Computed values

[rev-vdW-DF2] CHCC adsorbed on the Ru(0001) surface: shortest adsorbate-to-substrate C–Ru bond distance = 1.97 Å, longest C–C bond in the adsorbed species = 1.38 Å, d_C–H of the adsorbed species = 1.09 Å